{"compound": "Si vacancy near the interface of SiO2 on 4H-SiC(11-20)", "system": "4H-SiC side of interface 2, depth 5.3 Å, site with 4 C neighbors", "method": "hybrid DFT (HSE06)", "remark": "one site in one model; the defect moves or rebonds away from this site; this method missed its lab check; includes rebonding", "E_opt(+2 → +1) above EV of 4H-SiC [eV]": 1.64, "Franck-Condon relaxation energy in charge state +1 after the vertical transition from +2 [eV]": 0.38, "E_opt(+1 → +2) above EV of 4H-SiC [eV]": 0.88, "Franck-Condon relaxation energy in charge state +2 after the vertical transition from +1 [eV]": 0.39, "mass-weighted structural difference between the equilibrium geometries in charge states +2 and +1 [amu^½ Å]": 11.5}